According to r2SCAN+rVV10 shifted to the HSE06 gap, Ba3SrCa2Te6 [C2/m, no. 12] has a theoretical onset above band gap of 0.66 eV, an onset of direct absorption at 10 per μm of 3.02 eV, a direct absorption at 589 nm of 0.00 per μm and an efficiency of an ideal solar cell 0.5 μm thick by direct absorption of 4.7 %.

At the r2SCAN shifted to the HSE06 gap level, AgVSe2 [Pbcm, no. 57] shows a theoretical onset above band gap of 0.15 eV, an onset of direct absorption at 10 per μm of 1.55 eV, a direct absorption at 589 nm of 18 per μm and an efficiency of an ideal solar cell 0.5 μm thick by direct absorption of 28.7 %.